{"formula": "Ba3Mg2Zn", "sg": "P4/mmm, No. 123", "case": "substitutional gallium impurity at the zinc site (Ga(Zn)), 1 in 4", "xc": "r2SCAN meta-GGA", "substitutional energy [eV]": -0.5}
{"formula": "B2 InPd", "case": "substitutional aluminum impurity at the palladium site (Al(Pd)), 1 in 16", "xc": "HSE06 hybrid DFT", "remark": "doubtful", "substitutional energy [eV]": 2.1}
{"formula": "AlBaCuSi2 (100) surface", "sg": "I-4m2, No. 119", "case": "6.5 Å film", "xc": "optB86b-vdW", "work function Φ [eV]": 3.8}
{"formula": "Ag2PtY", "sg": "I4/mmm, No. 139", "xc": "r2SCAN meta-GGA", "average volume per atom [A^3/atom]": 19}
{"formula": "AlPSiS", "sg": "P3m1", "case": "sheet, 1 layer", "xc": "r²SCAN+D3(BJ)", "cleaving energy [J m⁻²]": 0.3}
{"formula": "AuHf2Pt", "case": "(001) film, about 13 Å thick (on the ordered crystal's own axes)", "xc": "r2SCAN meta-GGA", "calculated Eg [eV]": 0.0}
{"formula": "Sr2AuBi", "sg": "P4/mmm", "case": "neutral Au vacancy, 32-atom cell, from the pure elements", "xc": "rev-vdW-DF2", "remark": "doubtful: it includes the strain energy of another functional's geometry", "formation energy E_f [eV]": 0.9}
{"formula": "orthorhombic InS", "case": "substitutional chromium impurity at the indium site (Cr(In)), 1 in 16", "xc": "DFT (PBEsol)", "net spin magnetization integrated over the cell [μB]": 3, "maximum site-projected spin moment [μB]": 2.673}
{"formula": "MgTi2C", "sg": "P63/mmc", "xc": "PET-OMAD-S (machine-learned potential)", "remark": "without LO-TO splitting", "ω_max(Γ) [cm-1]": 679}
{"formula": "ThSi2-type YSi2", "sg": "I41/amd", "case": "Ag substituting for Si, 5% Ag", "xc": "r²SCAN-L", "N(E) within ~0.4 eV of EF [states/eV per atom]": 0.411}
{"formula": "NiRh5 (110) surface", "sg": "P4/mmm, No. 123", "case": "7.5 Å film", "xc": "SevenNet-l3i5 (machine-learned potential)", "surface energy per unit area [J m⁻²]": 1.9}
{"formula": "W2Mo3S5Se5", "sg": "Cm", "case": "sheet, 1 layer", "xc": "optB88-vdW", "remark": "doubtful: it includes the strain energy of another functional's geometry", "E_f [eV/atom]": -0.8}
{"formula": "PtZn8", "sg": "I4/mmm, No. 139", "xc": "DFT (PBEsol)", "N(E) within ~0.4 eV of EF [states/eV per atom]": 0.260}
{"formula": "Ta2Au", "sg": "Fmmm", "case": "(100) surface, 9.1 Å film", "xc": "HSEsol", "remark": "doubtful: it includes the strain energy of another functional's geometry", "surface energy per unit area [J m⁻²]": 2.7}
{"formula": "LaAg2Sn2", "sg": "I4/mmm", "xc": "DFT-LDA", "N(E) within ~0.2 eV of EF [states/eV per atom]": 0.262}
{"formula": "SiSSe", "sg": "C2/m", "xc": "r²SCAN+D3(BJ)", "a [Å]": 11.32, "b lattice parameter [Å]": 5.677, "unit-cell edge length c [Å]": 5.641}
{"formula": "Na2HgF4", "sg": "C2/m", "case": "(001) surface, 5.1 Å film", "xc": "HSE06 hybrid DFT", "mean nearest-neighbour (NN) spacing [Å]": 2.253, "slab thickness between the outermost nuclei [Å]": 2.640, "minimum atomic pair distance r_min [Å]": 2.204}
{"formula": "CdMg3Pt6Si2", "sg": "R3m, No. 160", "xc": "r2SCAN meta-GGA", "average volume per atom [A^3/atom]": 16}
{"formula": "Al4AsGa2Sb5", "sg": "P3m1, No. 156", "case": "substitutional silicon impurity at the aluminum site (Si(Al)) (site 2 of 4), 1 in 16", "xc": "r2SCAN meta-GGA", "substitutional energy [eV]": 1.7}
{"formula": "Cd4Se5Sn (001) surface", "sg": "I4/mmm, No. 139", "case": "14.2 Å film", "xc": "PET-OMat-S (machine-learned potential)", "surface energy per unit area [J m⁻²]": 0.2}
{"formula": "B2Mo3", "sg": "P4/mbm, No. 127", "case": "substitutional cobalt impurity at the molybdenum site (Co(Mo)) (12-fold site), 1 in 18", "xc": "rMS-RPBEl", "N(E) within ~0.4 eV of EF [states/eV per atom]": 0.507}
{"formula": "HfO8SiSn2", "sg": "I-4m2, No. 119", "xc": "r2SCAN meta-GGA", "a [Å]": 6.706, "unit-cell edge length c [Å]": 6.360}
{"formula": "TiTa2Si2Ge4", "sg": "C2", "xc": "DFT (PBEsol)", "N(E) within ~0.4 eV of EF [states/eV per atom]": 0.291, "alloy formation enthalpy from the C222 parent compounds TiTa2Ge6 and TiTa2Si6 [meV atom⁻¹]": 14.73}
{"formula": "GaMn2Ta", "sg": "P4/mmm, No. 123", "xc": "DFT (PBEsol)", "N(E) within ~0.4 eV of EF [states/eV per atom]": 0.706, "spin polarization near EF [%]": -59.23, "maximum site-projected spin moment [μB]": 1.240}